Task: estimate the transition-state theory on RPBE with r2SCAN+rVV10's prefactor result for an Cu monomer at a step with a close-packed edge row on Cu(100) (remark: the same calculation in r2SCAN+rVV10 missed its lab check on barriers).
Answer: ledge-diffusion hop rate per path along the step bottom at 25 °C 2e+07 s⁻¹, ledge-diffusion hop rate per path along the step bottom at 100 °C 2.3e+08 s⁻¹, ledge-diffusion hop rate per path along the step bottom at 250 °C 3.8e+09 s⁻¹ and ledge-diffusion hop rate per path along the step bottom at 400 °C 1.8e+10 s⁻¹